monoclinic AlGaS3 (space group No. 12) was studied in PBEsol, where its volume equals 19.1 Å³ per atom. monoclinic NbP4Ta (space group No. 8) was studied in PBE, where its lattice constant a equals 8.891 Å, its lattice constant b equals 3.286 Å and its lattice constant c equals 7.548 Å. Within MACE-MPA-0 (machine-learned potential), Ga substituting for Hg in CsCl-type CaHg (space group Pm-3m) (1 in 16) is found to have a substitution energy of 0.22 eV. orthorhombic Al2Ga2InP5(1 0 0) (space group No. 44) (3.9 Å film) was studied in SCAN, where its ionization energy equals 5.68 eV. hexagonal AsBeNa(11-20) (space group No. 194) (3.8 Å film) was studied in PBEsol, where its calculated smallest direct gap equals 1.782 eV. Within r2SCAN, O substituting for N (site 4 of 6) in Al3InB2N6 (space group P1) (16.7% O) is found to have a calculated widest gap near the Fermi level of 1.635 eV and a calculated gap between filled and empty levels of 0.000 eV. cubic Fe5O8Zn (space group No. 216) was studied in RPBE (remark: not the ground state), where its magnetic moment equals 0.57 μB per atom. When Zn0.5Fe2.5O4 (alloy, spinel, Fd-3m) is measured, the saturation moment per atom is 0.829 μB. TaWS2Te2 (space group Cm) was studied in vdW-DF-cx, where its volume equals 21.6 Å³ per atom.